NiPtO4 (space group I4_1md) | r2SCAN+U | magnetic moment 0.4 μ_B/atom
HfTi2B6 (space group C2/m) | r2SCAN+rVV10 | magnetic moment 0.0 μ_B/atom
ZnGaON (space group P3m1) | hybrid DFT (HSE06) | electron Fermi-surface complexity factor calculated with the HSE06 hybrid functional 1 | m_e* (HSE06, lightest direction) 0.21 m_e | maximum eigenvalue of the electron effective mass tensor at the HSE06 level 0.24 m_e | assured n-type complexity factor calculated with the HSE06 hybrid functional 1 | assured electron density-of-states effective mass (HSE06) 0.22 m_e | minimum vertical separation between the two lowest conduction bands near the CBM (HSE06, up to 5 eV) 3.62 eV
Cs2I4O11 (space group P1) | hybrid DFT (HSE06) | calculated lowest direct bandgap 4.41 eV | volumetric mass density 4.67 g/cm^3
Ti4Pt3 (space group I4/mmm) | DFT (PBEsol) | volumetric mass density 11.91 g/cm^3 | energy relative to competing phases 124 meV per atom | total density of states (TDOS) at E_F 1.38 per eV per atom
CaHgO2 (space group R-3m), temperature: 300 | Boltzmann equation in PET-MAD, on a structure that the potential relaxed and DFT didn't | κ_C/(κ_P + κ_C) at 300 K (phonon BTE, ML potential) 1.23 % | four-phonon scattering fraction for heat-carrying phonons at 300 K (BTE, MLIP) 7.3 % | mean free path above which phonons carry half of the heat at 300 K (Boltzmann transport, machine-learned potential) 34.0 nm | κ_ph(300 K) along a from Boltzmann transport with a machine-learned force field 11.79 W/mK | MLIP-BTE κ_l ∥ b at 300 K 11.79 W/mK | κ_L along c at 300 K (MLIP-BTE) 16.41 W/mK
Cu3GaS4 (space group I-42m) | DFT (r2SCAN) | ΔE_f -0.5 eV atom⁻¹
V3Be7Si2 (space group R3m) | DFT (r2SCAN) | ΔE_f -0.3 eV atom⁻¹
Sr2GeI2 (space group C2/m), temperature: 600, bands: hse06, doping: 19 | Boltzmann transport at a constant relaxation time (r2SCAN's bands fitted to HSE06's, with spin-orbit coupling) | n-type Seebeck coefficient S (10¹⁹ cm⁻³, 600 K, CRTA) -345 uV/K | conductivity effective mass m*_c for 10¹⁹ cm⁻³ n-type doping at 600 K 0.33 m_e | Fermi surface complexity factor at an electron concentration of 10¹⁹ cm⁻³ and 600 K 3.5 | n-type PF_max (600 K, τ = 10 fs) 21.4 μW/(cm K²) | doping-optimised n-type power factor along the most favourable axis at 600 K for a 10 fs scattering time 62.6 μW/(cm K²) | n-type PF_best/PF_worst at 600 K and the optimal doping for the best axis 454.0
trifluorosulfonium tetrafluoroborate ((SF3)(BF4)) (space group I-42m), (112) face | r2SCAN+rVV10 | E_surf 0.1 J/m²
BaEr2PtO5 (space group Pnma) | DFT (r2SCAN) (remark: 4f moments left out) | magnetic moment 0.0 μ_B/atom
NaGdTi2O6 (space group Cmc2_1) | DFT (r2SCAN) | bulk modulus B_0 133 GPa
NaAlAs4 (space group Pnma), (103) face | r2SCAN+rVV10 | E_surf 0.8 J/m²
PdTe3 (space group Im-3m) | r2SCAN+rVV10 | volume 26 Å³/atom
CaSc4B4ON2 (space group P3m1) | DFT (r2SCAN) | bulk modulus B_0 184 GPa
MoB2O6 (space group C2) | hybrid DFT (HSE06) | calculated band gap E_g 5.8 eV